Calculated properties

formula	space group	system	theory	result	experiment
ordered Hf$_{0.5}$Zr$_{0.5}$Se$_{2}$	-	two-dimensional crystal	rVV10	electron affinity 5.1 eV	-
Ni$_{6}$SbS$_{2}$	I4mm	-	PET-OMat-S (machine-learned potential)	lowest optical phonon at the zone centre (negative if imaginary) -72.04 cm⁻¹	-
Y$_{2}$HfGeO$_{7}$	Cm	-	LAK	theoretical band gap 4.8 eV	-
YTaO$_{4}$ (yttrium tantalate)	P-4m2	under 4.5 GPa pressure	GGA-PBEsol	lattice constant a 3.535 Å; lattice constant c 5.276 Å; density 8.406 g/cm³; mean distance to the nearest neighbour 2.095 Å; shortest distance from Ta to its first shell of neighbours 2.022 Å; longest distance from Ta to its first shell of neighbours 2.245 Å	YTaO4 (phase not stated) at ambient pressure: density = 7.5 g/cm³ (Nb-activated phosphor)
Rh-Ag-Cu-In compound RhAgCuIn	Pmmm	-	GGA-PBEsol	volume 15 Å³ per atom	-
LuIn2GaO6	R3	-	GGA-PBE	elastic constant C44 61.38 GPa; Poisson's ratio (Hill average) 0.322; longitudinal speed of sound in a polycrystal 5.710 km/s; transverse speed of sound in a polycrystal 2.927 km/s; elastic Debye temperature 419.7 K	-
SiGe	Amm2	-	HSE	theoretical smallest direct gap 1.177 eV	-
In2AlP3	I-4m2	on the lattice of In2AlAs3	PW91	theoretical smallest direct gap 0.668 eV	-
gadolinium zirconium germanide (Gd$_{2}$Zr$_{3}$Ge$_{3}$)	Amm2	-	PBE+U	formation energy -0.7 eV per atom	-
cadmium zinc oxide (CdZn$_{2}$O$_{3}$)	Cm	-	SevenNet-0 (machine-learned potential)	volume 14 Å³ per atom	-
titanium tungsten oxide (TiWO$_{5}$)	Amm2	-	GGA-PBEsol	density of states within about 0.2 eV of the Fermi level 0.086 states/eV per atom	-
TiAl3-type TaGa$_{3}$	-	-	GGA-PBEsol	density of states within about 0.2 eV of the Fermi level 0.194 states/eV per atom; mean Fermi velocity 3.754 10⁵ m/s; Drude plasma energy (along c) 2.643 eV; resistivity times mean free path, ρλ (mean over directions) 37.52 10⁻¹⁶ Ω m²; resistivity times mean free path, ρλ (in the basal plane) 41.35 10⁻¹⁶ Ω m²; resistivity times mean free path, ρλ (along c) 31.66 10⁻¹⁶ Ω m²	-
Al$_{2}$BN$_{3}$	-	two-dimensional crystal	GGA-PBE	lowest optical phonon at the zone centre (negative if imaginary) 190.6 cm⁻¹	-
NaSb$_{2}$NbO$_{6}$	P4mm	-	GW (G0W0 from PBE)	theoretical smallest direct gap 1.884 eV	-
yttrium scandium aluminum nitride (YScAl$_{4}$N$_{6}$)	Cm	+1.5% (001) biaxial strain, out-of-plane dimension fixed	GGA-PBE	mean electron effective mass 0.43 electron masses	-
wurtzite LiF	P63mc	-2% biaxial strain in the (11-20) plane	GGA-PBE	theoretical band gap 7.8 eV	unstrained LiF (NaCl structure, Fm-3m): band gap = 13.6 eV